Computed values

r²SCAN predicts that GeNb2Mo4S12 (Pnnm) has a net magnetic moment of 0.00 μB/atom.
r²SCAN gives GaNaGeO$_4$ (Pna2$_1$) a density of 3.83 g/cm³, an energy above competing phases of -8 meV/atom and a cohesive energy of 4.73 eV/atom.
HSE predicts that MgInO$_5$P (Pnma) has a theoretical band gap of 5.09 eV.
r²SCAN predicts that PtPdCo (R$\bar{3}$m) has a theoretical band gap of 0.00 eV.
HSE predicts that rubidium indium diselenide (RbInSe$_2$) (C2/c) has a theoretical band gap of 2.55 eV.
r2SCAN+rVV10 predicts that the (10$\bar{1}$2) face of Bi$_3$Sr$_5$ (P6$_3$/mcm) has a work function of 3.15 eV.
r2SCAN+U gives Li$_{15}$CuNi$_4$P$_8$O$_{32}$ (P1) (remark: the magnetic order is undecided) a net magnetic moment of 0.00 μB/atom.
HSE predicts that Cd2Nb2O7 (Fd-3m) has a theoretical band gap of 3.55 eV.